{"formula": "reconstructed OH-terminated amorphous InGaZnO4", "case": "recoil ejection of H from the surface, kick along the outward normal to the H atom, which has 1 H-O bond to the surface and is outermost, 1.16 nm² cell at 0 K", "xc": "DFT-r2SCAN", "remark": "a learned potential made the glass", "hydrogen–oxygen bond length to the surface before the kick [Å]": 0.96, "pre-kick Bader charge of the kicked H [e]": 0.64, "mean Bader charge on the bonded O neighbors before the kick [e]": -1.29}
{"formula": "elementary step Rh(cyclo[CCHCHCHCH])(CH2CHCHCH2)(ads) → Rh(CH2CHCHCH2)(ads) + cyclo[CCHCHCHCH](ads) on the Rh(100) surface", "xc": "RPBE//rev-vdW-DF2", "remark": "an adsorbate's ring lies on the surface, and has nearly left its metal", "activation energy from the adsorbed reactant [eV]": 0.79}
{"formula": "the reaction O2* → 2 O* on Ir(111) precovered with 2.5 Me-amd per nm²", "case": "1.61 nm² cell, Me-amd: N,N'-dimethylacetamidinate", "xc": "optB88-vdW//rev-vdW-DF2", "remark": "the same calculation in rev-vdW-DF2 missed its lab check on clean surfaces' barriers", "reverse barrier height, E_b,rev, from products at infinite separation on the surface [eV]": 2.13}
{"formula": "clean β-Si3N4(0001) slab", "case": "Ge atom (in GeH3; bonded to 3 H, and to N of the surface) of reacted GeH4 (split into GeH3 (on N and Si) and H (on Si)), coverage 0.67 per nm²", "xc": "r²SCAN ΔSCF on r²SCAN+rVV10 geometries", "remark": "not checked against measurements; the surface is metastable, as it has a lower form; a 3p hole stands in for the 3d one; other products may be lower", "Ge 3d5/2 XPS peak shift in binding energy, referenced to Ge with 4 bonded H neighbours in GeH4 vapour [eV]": 0.42, "initial-state component of the Ge 3d5/2 binding energy shift with respect to Ge coordinated by 4 H atoms in gaseous GeH4 [eV]": 2.42, "final-state effect on the Ge 3d5/2 core-electron binding energy shift from Ge bonded to 4 H in gaseous GeH4 [eV]": -2.00}
{"formula": "amorphous SiO2 surface with 1.4 free OH/nm²", "case": "etch step (*O)3Si(OH) + HF(g) + HF(g) → (*O)3SiF + HF(g) + H2O(g) (HF replacing OH, with a second HF as the proton's relay), at the Si that starts bonded to O at 1.62, O at 1.64, O at 1.64 and O at 1.66 Å, whose 1.62 Å bond breaks, 1.45 nm² cell", "xc": "r²SCAN+rVV10", "remark": "not checked against measurements; one patch of a glass that a learned potential made; one site of one small amorphous model; the surface is metastable, as it has a lower form", "energy of co-adsorption of both molecules prior to reaction (exothermic negative) [eV]": -1.38}
{"formula": "reaction Ti(CH3)2Cp2(g) + 3/2 SiH3Cl(g) → TiSi(s) + 16/7 CpH(g) + 1/2 SiHCl3(g) + 2 H2(g) + 4/7 CH4(g)", "xc": "ωB97M-V with measured sublimation enthalpies and rev-vdW-DF2's formation energy of the solid", "remark": "this method missed its lab check", "ΔH(298 K) of reaction [eV]": -0.09}
{"formula": "fluorinated α-Al2O3(0001), with 10.2 F per nm²", "case": "ligand transfer F* + GaCl3 → Cl* + GaFCl2, which hands Cl to a top Al atom (originally bonded to 2 O and 2 F), 1.37 nm² cell", "xc": "ωB97M-V//r²SCAN+rVV10", "remark": "not checked against measurements; the starting site has a lower form", "ΔE_ads before reaction (negative if bound) [eV]": -1.12, "ΔE_rxn (separated reactants → separated products) [eV]": 0.54, "final-state energy before desorption, relative to the separated reactants [eV]": -0.91, "E_des of the gaseous product [eV]": 1.45}
{"formula": "the reaction Al(CH3)3* → Al(CH3)2* + CH3* on Mo(321) precovered with 3.0 (CH3)3CN per nm²", "case": "1.67 nm² cell", "xc": "rev-vdW-DF2", "remark": "this method missed its lab check on clean surfaces' barriers; it may split as it lands; the layer has a lower arrangement that the search missed; the layer rearranges into a higher form than its reference, and a lower one may exist; the search may have missed a lower arrangement of the layer", "activation energy from the adsorbed reactant [eV]": 0.18}
{"formula": "m-zirconium oxide", "case": "tungsten incorporated on the zirconium sublattice, charge -1, spin 3/2, about C1 symmetry, nucleus: Zr with 7 O at 2.05 to 2.27 Å, 3.18 Å from the atom with the most spin", "xc": "DD-PBE0 on HSE06 geometries", "remark": "hardly checked against measurements for such a metal; the isotropic part lacks core polarization", "Zr-91 spin-dipolar hyperfine constant A_dip (A∥ = A_iso + 2A_dip) [MHz]": -0.23}
{"formula": "the reaction 1/2 [Al(N(CH3)2)3]2(g) + 1/3 [CuCl]3(g) → Cu(s) + Al(N(CH3)2)2Cl(g) + 1/2 HN(CH3)2(g) + 1/2 CH3NCH2(g)", "xc": "ωB97M-V with measured sublimation enthalpies", "remark": "this method missed its lab check", "ΔH(298 K) of reaction [eV]": 0.70}
{"formula": "Ti substituting for Ta in amorphous Ta39Al14N47", "case": "mean over sites", "xc": "DFT-r2SCAN", "remark": "not checked against measurements; a learned potential made the glass; sites were chosen for an easy hop of the host's atom", "vacancy binding energy, E_b, with a neighbouring Ta vacancy (positive if attractive) [eV]": -0.22, "jump barrier into an adjacent tantalum vacancy [eV]": 0.99, "Q − Q_self for the vacancy hop, with Ta as the self-diffusing atom (barrier difference less binding) [eV]": -0.26}
{"formula": "SiHI2 adsorbed on the Co/Si-terminated (100) surface of CoSi at an acetylacetonate precoverage of 2.6 nm⁻²", "case": "1.56 nm² cell, acac: acetylacetonate", "xc": "r²SCAN+rVV10//rev-vdW-DF2", "remark": "the same calculation in rev-vdW-DF2 missed its lab check on clean surfaces; the slab's lower magnetic state isn't used; the clean surface's cell may differ in width", "ΔE_ads relative to the clean surface (positive = weaker adsorption) [eV]": 1.53}
{"formula": "2H-MoTe2", "sg": "P63/mmc", "case": "Ir on Mo's site", "xc": "r²SCAN+rVV10", "Bader charge of the Ir atom in charge state +1 [e]": -0.51, "Bader charge of the Ir atom in charge state 0 [e]": -0.50}
{"formula": "amorphous In-Zn oxide (In:Zn = 5:1)", "case": "O atom (bonded to 4 In; 2.94 Å from the defect) at an O vacancy holding one H (charge +1; as H on metal; the missing O was bonded to 4 In; nearest metals In at 2.0 Å, In at 2.3 Å, In at 2.5 Å, In at 2.9 Å and Zn at 3.4 Å)", "xc": "HSE06 on r²SCAN geometries", "remark": "such values missed their lab check; a learned potential made the glass", "¹⁷O C_Q [MHz]": 2.40}
{"formula": "diamond cubic Si", "sg": "Fd-3m", "case": "O on Si's site, net spin 0 μB at charge 0 and 1 μB at charge -1", "xc": "DFT-HSE06", "remark": "it has rearranged away from the named sites; such barriers missed their lab check, and real ones can be far lower", "activation barrier for capture of an electron at charge 0, Marcus model [eV]": 0.01, "nonradiative hole capture barrier in the Marcus approximation, charge state -1 before capture [eV]": 0.78}
{"formula": "amorphous Ga-Zn-O with Ga:Zn = 5:1", "case": "Ga atom (bonded to 5 O; 2.59 Å from the defect) at interstitial H (charge +1; as a hydroxyl; nearest metals Ga at 2.3 Å, Ga at 2.5 Å, Zn at 2.6 Å, Ga at 2.6 Å and Zn at 3.1 Å)", "xc": "HSE06 on r²SCAN geometries", "remark": "such values missed their lab check; a learned potential made the glass", "C_Q(⁷¹Ga) [MHz]": -11.1}
{"formula": "oxidation of the Si–H bond in the silicon cluster model SiH(SiH3)(OH)–H by peracetic acid in water", "case": "3 further explicit waters, etchant at 1 mol/L, an alternative to the lowest path found, one-step oxidation", "xc": "r²SCAN-D4/SMD//B3LYP-D4", "remark": "this method missed its lab check", "Gibbs free energy barrier at 25 °C (largest rise from the reactants or any preceding minimum) [kJ/mol]": 66.3}
{"formula": "c-boron monoarsenide", "case": "silicon–hydrogen defect pair (Si_B–H_i), charge 0, C3v symmetry, local vibrational mode: the 2nd highest of 4, a bend or wag of H across its bond to Si, 2-fold degenerate", "xc": "DFT-r2SCAN", "KE(defect H)/KE(mode)": 0.99}
{"formula": "ferroelectric orthorhombic hafnium dioxide", "case": "nitrogen–tantalum defect pair (N_O–Ta_Hf), charge +1, spin 1/2, on the O site with 3 Hf at a mean 2.10 Å, about C1 symmetry, nucleus: Hf with 6 O at 2.03 to 2.24 Å and 1 N at 2.25 Å, 2.25 Å from the atom with the most spin", "xc": "DFT-HSE06", "remark": "the electron may be partly the host's own", "atomic spin population (Voronoi partitioning) [electrons]": -0.006, "d contribution to the site's PAW-sphere spin magnetisation [electrons]": -0.007}
{"formula": "zinc-blende cadmium(II) telluride", "case": "cadmium–tellurium divacancy (v_Cd–v_Te), in its lowest form at each charge", "xc": "DFT-HSE06", "remark": "not checked against measurements", "ΔE_f (q = 0) at a hydrostatic volume change ΔV/V_0 = -1.5% [meV]": -19, "ΔE_f (q = 0) at a hydrostatic volume change ΔV/V_0 = +1.5% [meV]": -3, "strain-induced change in formation energy of the defect in charge state 0, most favourable orientation, (001) biaxial strain of -2% [meV]": -42, "strain-induced change in formation energy of the defect in charge state 0, most favourable orientation, (001) biaxial strain of +2% [meV]": -24, "strain-induced shift in formation energy for the lowest-energy defect orientation, uniaxial stress along [110], -1% strain, q = 0 [meV]": -10, "strain-induced shift in formation energy for the lowest-energy defect orientation, uniaxial stress along [110], +1% strain, q = 0 [meV]": -7}
{"formula": "CuCl2 (001)", "case": "reaction Cu(SCH3)* + Cl* + CH3SH(g) → Cu(SCH3)2* + HCl(g) at a top Cu atom (originally bonded to 4 Cl), 1.67 nm² cell", "xc": "rev-vdW-DF2//r²SCAN+rVV10", "remark": "not checked against measurements; a lower magnetic state may exist; its electronic state is in doubt", "reaction energy of the ligand's uptake [eV]": -0.34}
{"formula": "acidic Ga–N hydrolysis (cluster: GaCl2(H2O)-NHGa(OH)2(H2O), model for: GaN, etchant: aq. H3O⁺)", "case": "3 further explicit waters, etchant at 1 mol/L, hydrolysis", "xc": "LC-ωPBE-D3(BJ)/SMD//B3LYP-D4", "remark": "this method missed its lab check; the change with temperature is unreliable; the metal has fewer neighbors than in many solids, so may react far more easily than its film; the metal may hold too few waters; ωB97M-V's barriers on metals are below measured ones; forms with a further bridge, which can be much lower, were left out", "base-10 logarithm of the per-bond Eyring rate in s⁻¹ at 80 °C and an etchant concentration of 1 mol L⁻¹": 0.4, "base-10 logarithm of the per-bond Eyring rate in s⁻¹ at 160 °C and an etchant concentration of 1 mol L⁻¹": 0.6}
{"formula": "V_O–2F complex near the interface of a-Al2O3 on a-InGaZnO4", "case": "6.4 Å into the amorphous InGaZnO4 from interface 1", "xc": "DFT-HSE06", "remark": "one site in one model; the defect moves or rebonds away from this site; a lower structure may be missing; not checked against measurements", "E_bind (>0 if bound) with respect to 2 separate F_i at 6.3 Å inside a-InGaZnO4, E_F at the a-InGaZnO4 valence-band maximum [eV]": 0.91, "dissociation energy into 2 separate interstitial F atoms 6.3 Å into amorphous InGaZnO4 (positive if bound), Fermi level at midgap in amorphous InGaZnO4 [eV]": 0.91}
{"formula": "formation of Ga(C2H4)(C2H5)2 and OH from Ga(C2H5)3 and a free O atom via gas-phase abstraction", "xc": "transition-state theory with Eckart tunneling on PBE0-D3(BJ)//ωB97X-D3(BJ)", "remark": "in ωB97M-V at 300 °C it's limited by collisions, so only an upper bound; overstated, as the saddle lies below the reactants; the pair may be trapped as a complex", "log10 of the high-pressure-limit rate constant (cm³ molecule⁻¹ s⁻¹) at 100 °C": -9.2, "log10 of the high-pressure-limit rate constant (cm³ molecule⁻¹ s⁻¹) at 200 °C": -9.2, "log10 of the high-pressure-limit rate constant (cm³ molecule⁻¹ s⁻¹) at 300 °C": -9.1, "log10 of the high-pressure-limit rate constant (cm³ molecule⁻¹ s⁻¹) at 400 °C": -9.1}
{"formula": "wurtzite GaN", "sg": "P63mc", "case": "K on Ga's site, charge 0, spin 1, about Cs symmetry, nucleus: Ga with 4 N at 1.94 to 2.00 Å, 4.95 Å from the atom with the most spin", "xc": "PBEsol on HSE06 geometries", "C_Q(⁶⁹Ga) [MHz]": 9.58, "atomic spin population (Voronoi partitioning) [electrons]": -0.001}
{"formula": "AlN", "sg": "F-43m", "case": "Ge on N's site at the intrinsic stacking fault on (111), charge -1, relative to its site in the bulk on the polar fault's lower-energy side", "xc": "PBEsol on rescaled r²SCAN geometries (VASP)", "remark": "not checked against measurements; uncertain by about 0.02 eV from the potential step across the fault", "site energy at 0.3 Å from the fault center toward the anion face (hexagonal stacking) [eV]": 0.498, "E_site at d = 2.2 Å from the fault center (cation-face side, hexagonal layer) [eV]": 0.611, "E_site (cubic stacking, 2.8 Å from the fault midplane toward the anion face) [eV]": 0.098}
{"formula": "cassiterite (stannic oxide)", "case": "tantalum–zinc defect pair (Ta_Sn–Zn_Sn), charge 0, spin 1/2, about Cs symmetry, nucleus: Zn with 5 O at 2.01 to 2.27 Å, part of the defect, 2.27 Å from the atom with the most spin", "xc": "r²SCAN on HSE06 geometries", "remark": "the isotropic part lacks core polarization", "isotropic hyperfine coupling constant of ⁶⁷Zn [MHz]": -5.92, "⁶⁷Zn anisotropic hyperfine constant b (A∥ = a + 2b) [MHz]": -0.17}
{"formula": "Mn interstitial within a freestanding 2H-MoSe2 monolayer", "xc": "DFT-HSE06", "remark": "the same atoms are lower as another defect; a hybrid suits the metal reservoir poorly; not checked against measurements", "charge-neutral formation energy, α-Mn reference [eV]": 3.36}
{"formula": "Ni(111) step in which adsorbed Zn(Me-amd)(C2H5) loses C2H5, with Zn(Me-amd) and C2H5 both staying adsorbed", "case": "Me-amd: N,N'-dimethylacetamidinate", "xc": "rev-vdW-DF2", "remark": "this method puts whole depositions too far uphill", "ΔE_r (each adsorbed species calculated separately) [eV]": 0.11}
{"formula": "4H-carborundum", "case": "molybdenum incorporated on the silicon sublattice, 4H polytype, charge -1, spin 3/2, on the quasi-cubic site of Si, about Cs symmetry, nucleus: Mo with 4 C at 2.05 to 2.09 Å, part of the defect and with the most spin", "xc": "DD-PBE0 on HSE06 geometries", "atomic spin population (Voronoi partitioning) [electrons]": 1.872}
{"formula": "amorphous oxide with a metal composition of In:Ga:Zn = 3:2:1", "case": "In atom (bonded to 5 O at 2.06 to 2.46 Å), defect-free, quenched sample 8", "xc": "r²SCAN with semicore states", "remark": "such values missed their lab check, which had only other elements; a learned potential made the glass", "QCC C_Q for In-115 [MHz]": -324}
{"formula": "dissociation of adsorbed RuF5 into adsorbed RuF4 and F on CO-precovered Ru(0001) (7.9 CO per nm²)", "case": "1.02 nm² cell", "xc": "harmonic transition-state theory on r²SCAN+rVV10//rev-vdW-DF2", "remark": "the same calculation in rev-vdW-DF2 missed its lab check on clean surfaces' barriers; may be too fast, as any rise to the separated fragments isn't counted", "base-10 logarithm of the forward reaction rate constant in s⁻¹ at 200 °C": 12.5, "base-10 logarithm of the forward reaction rate constant in s⁻¹ at 300 °C": 12.6, "base-10 logarithm of the forward reaction rate constant in s⁻¹ at 400 °C": 12.8, "log10 of the reactive sticking probability at 300 °C, assuming no blocking by the layer": 0.0}